First-principles data

formula, system, theory, remark, result
N2O adsorbate on a clean CoSi2(111) substrate ending in a Si/Co/Si trilayer, "molecular adsorption, coverage 0.91 nm⁻²", rev-vdW-DF2, "at best metastable, as a reacted form is lower in r2SCAN+rVV10", shortest N-Co bond length between adsorbate and surface 1.89 angstrom
a-HfO2 slab with 6.7 surface OH per nm², "reaction O-H* + Hf(NMe2)4 → O-Hf(NMe2)3* + HNMe2 (Hf(NMe2)4 = tetrakis(dimethylamido)hafnium) at a full inhibitor layer of (diethylamino)trimethylsilane (bound by SiMe3(NEt2) + H* → SiC3H9* + C4H11N; 2.5 per nm²), supercell area 1.19 nm², p_gas = 10 Pa", transition-state theory on r²SCAN+rVV10, "not checked against measurements; a surface atom is drawn up, over an unknown barrier; one patch of a glass that a learned potential made; the top may be a constrained point on the way into the layer; with estimated vibrations", "log10 of the site-normalised net rate (s⁻¹) at 150 °C, parallel reactions not considered -14.4; log10 of the site-normalised net rate (s⁻¹) at 250 °C, parallel reactions not considered -12.7; log10 of the site-normalised net rate (s⁻¹) at 350 °C, parallel reactions not considered -11.5"